Simulation summary

r²SCAN ΔSCF on r²SCAN+rVV10 geometries predicts that an O atom (in O4Ru; bonded to Ru, and to 3 Mo of the surface; one of 2 alike) of reacted RuO4 (split into O3Ru (on Mo) and O (on Mo)) on p(2×1)-O/Mo(110) (0.5 ML, threefold hollow) (coverage 0.89 per nm²) (remark: its lab check passed, but had no case like this; other products may be lower) has a core-level O 1s binding energy (from the Fermi level, calibrated to one measured line) of 530.12 eV.